Q: What does SCAN give for TiN (Pm-3m)?
A: The density of electronic states g(E) within roughly 0.2 eV on either side of the Fermi level is 0.824 states/eV per atom.

Task: estimate the HSE06 result for MnRuPdAl (F-43m) (lattice fixed to that of MnRuNiAl).
Answer: density of electronic states g(E) within roughly 0.2 eV on either side of the Fermi level 0.397 states/eV per atom, spin polarization around the Fermi energy 52.48 % and maximum atom-resolved spin moment 4.090 μ_B